Computed values

When the niobium rhodium aluminum antimonide Nb2Rh2AlSb [I-42d] (on the lattice of Nb2Rh2InSb) is calculated with HSE, the mean NN distance is 2.611 Å and the mean bond length between the Al site and its 10 nearest neighbours is 2.878 Å.
We ran r²SCAN on GaSc3N3As [P3m1] (on the lattice of GaIn3N3As) and found that its mean NN distance is 2.160 Å and its mean first-shell distance at the Sc site is 2.166 Å.
We ran GGA-PBEsol on intermetallic Fe5Ir4 [I4/mmm] (+1.2% shear strain between [110] and [001]) (remark: not the ground state) and found that its mean NN distance is 2.541 Å, its min. Fe–1NN distance is 2.516 Å and its longest Fe–neighbour distance in the first coordination sphere is 2.638 Å.
We ran r²SCAN on the cadmium tin chloride CdSnCl6 [R-3] (on the lattice of CdRhCl6) and found that its mean NN distance is 2.449 Å and its mean bond length between the Sn site and its 6 nearest neighbours is 2.428 Å.
We ran r²SCAN on TlInCdGeTe4 [I222] (on the lattice of TlInCdGeSe4) and found that its mean NN distance is 2.816 Å and its mean bond length between the Te site and its 2 nearest neighbours is 2.703 Å.
When CeIrAl4Ga2 [P4/mmm] (+2.25% shear strain between [110] and [001]) is calculated with r²SCAN, the mean NN distance is 2.560 Å, the min. Al–1NN distance is 2.507 Å and the longest Al–neighbour distance in the first coordination sphere is 3.016 Å.
When B2 CoFe [Pm-3m] (+1.6% uniaxial strain along [001], other dimensions held) is calculated with GGA-PBEsol, the mean NN distance is 2.437 Å, the min. Co–1NN distance is 2.437 Å and the longest Co–neighbour distance in the first coordination sphere is 2.437 Å.
When C4H4O2 [P21] (+3% biaxial strain in the (001) plane, other dimensions held) is calculated with HSE06+D3, the mean NN distance is 1.124 Å, the min. C–1NN distance is 1.091 Å and the longest C–neighbour distance in the first coordination sphere is 1.431 Å.
We ran HSE on the copper manganese hafnium sulfide Cu2MnHfS4 [I-42m] (+2% biaxial strain in the (010) plane, other dimensions held) and found that its mean NN distance is 2.399 Å, its min. Hf–1NN distance is 2.416 Å and its longest Hf–neighbour distance in the first coordination sphere is 2.422 Å.
When intermetallic Cr3Fe [Cmcm] (-2.4% biaxial strain in the (001) plane, other dimensions held) is calculated with r²SCAN (remark: doubtful), the mean NN distance is 2.379 Å, the min. Fe–1NN distance is 2.378 Å and the longest Fe–neighbour distance in the first coordination sphere is 2.806 Å.
When the zirconium platinum sulfide Zr2PtS6 [P-31m] (+2% biaxial strain in the (0001) plane, other dimensions held) is calculated with HSE06+D3, the mean NN distance is 2.450 Å, the min. Pt–1NN distance is 2.416 Å and the longest Pt–neighbour distance in the first coordination sphere is 2.416 Å.
When YSe2 [C2/m] (on the lattice of ScSe2) is calculated with r²SCAN, the mean NN distance is 2.650 Å and the mean bond length between the Y site and its 6 nearest neighbours is 2.825 Å.
We ran r²SCAN on intermetallic PtLi5 [C2/m] (on the lattice of PtAu5) and found that its mean NN distance is 2.661 Å and its mean bond length between the Li site and its 12 nearest neighbours is 2.938 Å.
When TiSb2O6F2 [P-3m1] is calculated with r2SCAN+D3(BJ) (remark: doubtful), the mean NN distance is 1.866 Å, the cell parameter along the c axis is 4.964 Å and the mean bond length between the Sb site and its 4 nearest neighbours is 1.862 Å.
When the scandium cobalt iridium boride Sc2Co3Ir3B4 [P6/mmm] (+2.25% shear strain between [1-100] and [0001]) is calculated with r²SCAN, the mean NN distance is 2.198 Å, the min. B–1NN distance is 2.005 Å and the longest B–neighbour distance in the first coordination sphere is 2.212 Å.
When InSnSb [I4mm] (on the lattice of InSnBi) is calculated with GGA-PBEsol, the mean NN distance is 3.268 Å and the mean bond length between the Sb site and its 12 nearest neighbours is 3.386 Å.
We ran r²SCAN on K2TeO2F4 [I4/m] (on the lattice of Rb2TeO2F4) and found that its mean NN distance is 2.101 Å and its mean bond length between the K site and its 8 nearest neighbours is 2.932 Å.
When the magnesium nickel oxide Mg4NiO5 [C2/m] (spins up-up-down) is calculated with GGA-PBEsol, the mean NN distance is 2.081 Å.
When the scandium ruthenium telluride Sc6RuTe2 [P-62m] (-2.25% uniaxial strain along [1-100], other dimensions held) is calculated with r²SCAN, the mean NN distance is 2.805 Å, the min. Sc–1NN distance is 2.573 Å and the longest Sc–neighbour distance in the first coordination sphere is 3.448 Å.
We ran r²SCAN on Hf3SiO [Cmcm] (+4.5% shear strain between [100] and [010]) and found that its mean NN distance is 2.307 Å, its min. Hf–1NN distance is 2.181 Å and its longest Hf–neighbour distance in the first coordination sphere is 2.434 Å.
When Zr4ZnSnC2 [P-6m2] (on the lattice of Ta4ZnSnC2) is calculated with r²SCAN, the mean NN distance is 2.377 Å and the mean bond length between the Zr site and its 3 nearest neighbours is 2.220 Å.
When HfS5 [Cmcm] (on the lattice of TiS5) is calculated with r2SCAN+D3(BJ), the mean NN distance is 2.281 Å and the mean bond length between the Hf site and its 8 nearest neighbours is 2.540 Å.
We ran r2SCAN+D3(BJ) on HfPt2Se4Te2 [Cm] (+2% biaxial strain in the (001) plane, other dimensions held) and found that its mean NN distance is 2.598 Å, its min. Te–1NN distance is 2.640 Å and its longest Te–neighbour distance in the first coordination sphere is 2.930 Å.
When the sodium bismuth hafnium oxide NaBiHf2O6 [C2/m] (on the lattice of NaBiTi2O6) is calculated with HSE, the mean NN distance is 2.017 Å and the mean bond length between the Hf site and its 5 nearest neighbours is 2.017 Å.